Computed values

Sc4AsS2 in Cmcm; DFT-r2SCAN; heat of formation: -1.69 eV atom⁻¹
Al3CuAg4(110) surface in P2/m, 9.8 Å film; HSEsol; work function Φ: 4.61 eV